First-principles data

[r2SCAN] Cd5HgTe6 (#146), neutral cadmium vacancy (V_Cd) (site 1 of 3), 24-atom supercell, referenced to the pure elements: energy of formation = 2.91 eV
[r²SCAN+rVV10] TiNi2Te3 (P21/m), neutral Te vacancy (next to 3 Ni and 1 Ti), 24-atom cell, from the pure elements: energy of formation = 2.97 eV
[r²SCAN+rVV10] ZrNi4Cu (#216), neutral nickel on the copper site (Ni_Cu), 24-atom supercell, referenced to the pure elements: energy of formation = 0.25 eV
[r²SCAN+D4] Sb3Se4 (#166), neutral antimony vacancy (V_Sb) (site 1 of 2), 49-atom cell, Se-rich growth conditions (remark: doubtful: it includes the strain energy of another functional's geometry): energy of formation = -1.83 eV
[r2SCAN] Lu2GeSiO7 (#8), neutral hydrogen interstitial (H_i), 33-atom supercell, referenced to the pure elements: energy of formation = 2.94 eV
[r2SCAN] YPd2Sn (#194), neutral palladium self-interstitial (Pd_i), 32-atom supercell, referenced to the pure elements: energy of formation = -0.16 eV
[vdW-DF3-opt1] LiMgPtSb (F-43m), neutral Pt-on-Sb antisite, 32-atom cell, from the pure elements: energy of formation = -0.41 eV
[PBEsol] Y2Pd2Ga3 (#12), neutral palladium vacancy (V_Pd), 28-atom supercell, referenced to the pure elements: energy of formation = 2.12 eV
[HSE06] Zr4AuGa (P4/mcc), neutral Zr-on-Au antisite, 24-atom cell, from the pure elements (remark: doubtful: it includes the strain energy of another functional's geometry): energy of formation = 1.47 eV
[PBEsol] Ga3Al3N5As (#156), neutral fluorine interstitial (F_i), 48-atom supercell, referenced to the pure elements: energy of formation = -3.72 eV
[MACE-MPA-0 (machine-learned potential)] Cu5ZnO8 (#216), neutral zinc on the copper site (Zn_Cu) (6-fold site), 28-atom supercell, referenced to the pure elements: energy of formation = -1.36 eV
[r²SCAN+SOC] Sc2Pt9Zn (#123), neutral platinum vacancy (V_Pt) (site 2 of 4), 24-atom supercell, referenced to the pure elements: energy of formation = 1.72 eV